First-principles data

## silver silicide Ag4Si [Im-3m]
PET-MAD-S 1.6 (machine-learned potential) results
shear modulus (Hill average): 34.53 GPa
Young's modulus (Hill average): 89.49 GPa
elastic constant C11: 115.6 GPa
elastic constant C12: 51.86 GPa
elastic constant C44: 36.43 GPa
Poisson's ratio (Hill average): 0.296

## barium thallium selenide BaTl2Se4 [Cccm]
PET-OMat-S (machine-learned potential) results
shear modulus (Hill average): 11.21 GPa
Young's modulus (Hill average): 28.82 GPa
Poisson's ratio (Hill average): 0.285
longitudinal speed of sound in a polycrystal: 2.492 km/s
transverse speed of sound in a polycrystal: 1.365 km/s
elastic Debye temperature: 139.9 K

## scandium aluminum nitride Sc5AlN6 [P2/m]
MACE-MPA-0 (machine-learned potential) results
shear modulus (Hill average): 151.2 GPa
Young's modulus (Hill average): 365.8 GPa
Poisson's ratio (Hill average): 0.210
longitudinal speed of sound in a polycrystal: 9.883 km/s
transverse speed of sound in a polycrystal: 5.988 km/s
elastic Debye temperature: 885.3 K

## In2Ga3AsBi4 [Imm2]
PET-OMat-S (machine-learned potential) results
shear modulus (Hill average): 17.98 GPa
Young's modulus (Hill average): 46.10 GPa
Poisson's ratio (Hill average): 0.282
longitudinal speed of sound in a polycrystal: 3.006 km/s
transverse speed of sound in a polycrystal: 1.655 km/s
elastic Debye temperature: 169.3 K